Calculated properties

Ba2IrN6 in #225 by MACE-MPA-0 (machine-learned potential) → energy of formation 1.03 eV/atom
Ti3Pd3Ge2Si in #44 by DFT-PBEsol → energy of formation -0.68 eV/atom